When a pair made of a phosphorus-on-germanium substitution and an oxygen vacancy defect in α-quartz germanium oxide [#152] (charge state -1, C1 symmetry) is calculated with PBEsol at r²SCAN's lattice, the smallest bond length r(P–O) at the defect centre is 1.492 angstrom.